Calculated properties

With r²SCAN, we obtain for a Zn atom (bonded to 4 O; 3.01 Å from the defect) at an O vacancy holding two H (charge 0; as two H on metals; the missing O was bonded to 2 Ga and 1 Zn; nearest metals Ga at 1.7 Å, Ga at 2.0 Å, Zn at 2.4 Å, Zn at 3.0 Å and Zn at 3.3 Å) in amorphous oxide of Ga and Zn in the atomic ratio 1:1 (remark: not checked against measurements; a learned potential made the glass; with the core hole its sign may differ) a Zn 1s binding energy shift without final-state effects, relative to the Zn average in the defect-free film of -0.06 eV and an initial-state ΔBE(Zn 1s) vs. the same atom without the defect of 0.14 eV.

With binary-encounter-Bethe (BEB) theory on G0W0 levels//ωB97X-D3(BJ), we obtain for gaseous Ir(O)H (name: hydridooxoiridium) (remark: not checked against measurements) a rate coefficient for ionization by electron impact (Maxwell–Boltzmann distribution, k_BT_e = 2 eV) of 3.7e-16 m³/s, a rate coefficient for ionization by electron impact (Maxwell–Boltzmann distribution, k_BT_e = 3 eV) of 2.6e-15 m³/s, a rate coefficient for ionization by electron impact (Maxwell–Boltzmann distribution, k_BT_e = 5 eV) of 1.5e-14 m³/s and a rate coefficient for ionization by electron impact (Maxwell–Boltzmann distribution, k_BT_e = 10 eV) of 6.7e-14 m³/s.

With GGA-PBEsol, we obtain for the band of the O-H stretch of hydrogen-bonded OH bonded to two Hf (one mode per cell) at the reacting site after the step O-H* + ZrCl4 → O-ZrCl3* + HCl on hydroxylated monoclinic HfO2(-111) slab carrying 2.3 bridging and 2.3 terminal OH groups per square nanometer (cell area 1.3 nm²) (remark: not checked against measurements; the product may have lower forms) a per-cell infrared absorption intensity for light polarized normal to the surface of 34 km/mol.

With HSE06 on r2SCAN geometries, we obtain for a Zn atom (bonded to 4 O; 2.75 Å from the defect) at interstitial H (charge -1; as a hydroxyl; nearest metals Zn at 2.5 Å, Zn at 2.5 Å, Zn at 2.5 Å, Zn at 2.8 Å and Ga at 3.2 Å) in amorphous 1:1:4 indium-gallium-zinc oxide (remark: such values missed their lab check; a learned potential made the glass; it may ionize in a larger cell; metals trap two of the electrons, and in HSE06 such forms are almost never as stable as charge +1) a ⁶⁷Zn C_Q of -18.8 MHz.

With r²SCAN, we obtain for InGaZnO4 (space group R3m) with 4% Hf substitution on the Zn sublattice (4.9×10²⁰ cm⁻³) (Ga/Zn layer-ordered crystal, periodic neutral dopants, pristine r2SCAN cell, no SOC) (remark: not checked against measurements) a number of free electrons donated by each dopant atom of 2.

Calculations on an O atom (bonded to 3 In and 1 Zn; 3.03 Å from the defect) at an O vacancy holding one H (charge +1; as H on metal; the missing O was bonded to 2 In and 2 Zn; nearest metals Zn at 1.9 Å, In at 2.2 Å, In at 2.4 Å, Zn at 2.7 Å and Zn at 3.6 Å) in amorphous In-Zn oxide (In:Zn = 1:5) with LAK on r2SCAN geometries (remark: such values missed their lab check; a learned potential made the glass) yield a ¹⁷O quadrupolar coupling constant C_Q of 2.19 MHz.

With r²SCAN, we obtain for interstitial S in TaSi2 [P6222] (S takes a site of Si and pushes that atom out, under 1 bar of S2, if no compound forms) (remark: not checked against measurements) a log₁₀ solubility of S (S/host atomic ratio) at 100 °C of -67.7, a log₁₀ solubility of S (S/host atomic ratio) at 400 °C of -39.7 and a log₁₀ solubility of S (S/host atomic ratio) at 800 °C of -26.6.

Calculations on a wurtzite Ga0.67Sc0.33N(0001) capacitor with shorted CoAl(110) electrodes (8-cation-layer monodomain film, minority cations ordered in zigzag chains, sharp interfaces, CsCl-structure CoAl electrodes strained to the film lattice) with r2SCAN+rVV10 (remark: this method missed its lab check; the electrode is strained by up to 6.6%; includes any change in the interface's bonding) yield a change in electron Schottky barrier height on polarization reversal (P away from minus toward the electrode) of -0.80 eV and a λ_eff of -0.029 Å.

Calculations on the [Mn(C10H12N2O8)(H2O)]²⁻ anion in water (pentagonal bipyramidal, sextet, ligand bound by 2 amine N and 4 carboxyl O; ligand, in any protonation state: ethylenediaminetetraacetate) with B3LYP-D4/C-PCM with no outer waters yield a harmonic frequency of the highest-energy normal mode of 3832 cm-1.

Calculations on Rh(CH2CHCH2)(CO)2 adsorbed on Rh(211) already carrying 11.2 H adatoms per square nanometre (surface cell area 1.07 nm²) with r2SCAN+rVV10//rev-vdW-DF2 (remark: the same calculation in rev-vdW-DF2 missed its lab check on clean surfaces; the slab's lower magnetic state isn't used; it binds differently on the clean surface) yield an adsorption energy penalty vs. the clean surface (positive = weaker binding) of 0.95 eV.

With ωB97M-V//ωB97X-D3(BJ), we obtain for the gas-phase dissociative electron attachment e⁻ + HfCl4(NCMe) → HfCl3(NCMe)⁻ + Cl (NCMe: acetonitrile) (remark: not checked against measurements) a thermodynamic threshold energy at 0 K of 1.90 eV.

Calculations on gaseous AlH(NMe3) (name: hydrido(trimethylamine)aluminium) with G0W0@ωB97X-D3(BJ)//ωB97X-D3(BJ) (remark: not checked against measurements) yield a binding energy of occupied level 8 counted down from the HOMO, degenerate levels counted once of 17.4 eV, a binding energy of occupied level 9 counted down from the HOMO, degenerate levels counted once of 20.7 eV, a binding energy of occupied level 10 counted down from the HOMO, degenerate levels counted once of 23.8 eV and a binding energy of occupied level 11 counted down from the HOMO, degenerate levels counted once of 29.7 eV.